DFT results

Compound, Symmetry, Theory, Formation enthalpy [eV per atom]
La6HfNbBi10, P-31m, PET-OMAD-S (machine-learned potential), -0.7